HfF4(-111), ligand transfer F* + HCl → Cl* + HF, which hands Cl to a top Hf atom (originally bonded to 6 F), 1.78 nm² cell
functional: r2SCAN+rVV10
Cl-Hf separation at the saddle point (bond formed in the reaction): 2.63 angstrom
H-F separation at the saddle point (bond formed in the reaction): 1.28 angstrom
hydrogen-chlorine distance in the transition-state geometry, for the bond that breaks: 1.45 angstrom
fluorine-hafnium distance in the transition-state geometry, for the bond that breaks: 2.05 angstrom
lower bound on the imaginary frequency of the first-order saddle point: 307 cm-1